Formula  System  Functional  Remark  Hf 4f7/2 binding energy shift relative to the substrate peak [eV]
aminated (001) surface of monoclinic HfO$_{2}$ with 3.8 bridging NH$_{2}$ and 3.8 bridging OH groups per nm²  surface Hf atom (bonded to 5 O, and to 2 O of the adsorbate; 1.3 Å below the adsorbate-free surface's top heavy atom) beside reacted CO2 (turned into CH2NO2 (with NH2 from the slab, on Hf)), at a coverage of 0.95/nm²  PBEsol ΔSCF on r2SCAN+rVV10 geometries  its lab check passed, but had no case like this; the surface is metastable, as it has a lower form; other products may be lower; less sure for a transition metal in a compound  -0.01